Simulation summary

Formula  Space group  Functional  ρ_calc [g/cc]  Energy relative to competing phases [meV per atom]  Atomization energy per atom [eV atom⁻¹]  N(E_F) [per eV per atom]
Ag3Ni2O6  No. 193  DFT-r2SCAN  6.97  127  3.67  0.50